Calculated properties

- TaV3Te8 (P-6m2, no. 187), neutral vacancy on the tellurium sublattice (site 2 of 4), 36-atom cell, from the pure elements: r2SCAN+D3(BJ) (remark: doubtful: it includes the strain energy of another functional's geometry) defect formation energy 1.66 eV
- Co2WSi2 (I4/mmm), (100) surface, 5.3 Å film: HSE06 N(E) within ~0.2 eV of E_F 0.415 states/eV per atom
- Ir3Co5 (I4/mmm, no. 139), neutral iridium-on-cobalt antisite defect (next to 6 Co and 6 Ir), 32-atom cell, Ir-rich: r2SCAN defect formation energy 0.23 eV
- MgCu2SiSe3Te (Cm, no. 8), (010) facet, 4.1 Å film: HSE06 EA 3.42 eV
- MgPbSnSe3 (P3m1, no. 156): HSE06 calculated energy band gap 0.55 eV
- Sb3Te2 (R-3m, no. 166), neutral vacancy on the tellurium sublattice, 65-atom cell, Te-rich: LDA (remark: doubtful: it includes the strain energy of another functional's geometry) defect formation energy 0.65 eV
- ScCo2Mg (Cmcm, no. 63): MACE-MPA-0 (machine-learned potential) cell volume per atom 14.6 Å³/atom
- MgS2C2O6F6 (R-3, no. 148): HSE06+D3 cell volume per atom 13.1 Å³/atom
- Ti2CoGe (Pmc21, no. 26): PET-OMat-S (machine-learned potential) bulk modulus B 142 GPa
- Ti4AuGaC2 (P-6m2, no. 187): r2SCAN unit cell dimension a 3.064 Å, c-axis length 13.50 Å
- Zr5NbC6 (C2/m, no. 12), neutral boron interstitial defect, 36-atom cell: MS0 N(E) within ~0.4 eV of E_F 0.210 states/eV per atom
- MgLaAg2 (P63/mmc, no. 194), (10-10) facet, 4.2 Å film: PBEsol surface energy 1.21 J m-2
- Fr2SnI4 (I4/mmm, no. 139), (100) facet, 6.1 Å film: HISS VBM depth below vacuum 5.34 eV
- HfSiO4 (I41/amd), V substituting for Hf, 12.5% V: r2SCAN total spin magnetic moment of the cell 1 μB, largest atomic spin magnetic moment 0.967 μB
- Ba2GeBi2 (C2/m, no. 12), (010) facet, 9.2 Å film: sX-LDA (remark: doubtful) VBM depth below vacuum 3.48 eV
- MnFeCo3Pd3 (C2/m, no. 12): r2SCAN cell volume per atom 13.3 Å³/atom